DFT results

A-site-ordered spinel Cr4InCuS8 / r2SCAN shifted to the HSE06 gap / long-wavelength limit of the optical refractive index n∞: 2.93 / high-frequency dielectric constant: 8.57 / n at 589 nm: 3.43 / E_onset (direct absorption, α = 1/μm): 1.86 eV / calculated blueshift of the absorption onset from the bandgap: 0.01 eV / E_onset (direct absorption, α = 10/μm): 2.44 eV
CaBeZr2N4 (space group Cmcm) / r2SCAN shifted to the HSE06 gap / calculated blueshift of the absorption onset from the bandgap: 0.74 eV / E_onset (direct absorption, α = 10/μm): 2.63 eV / direct absorption coefficient at 589 nm: 0.71 per μm / limiting efficiency of a 0.5-micrometre-thick solar cell based on the direct absorption spectrum: 13.3 %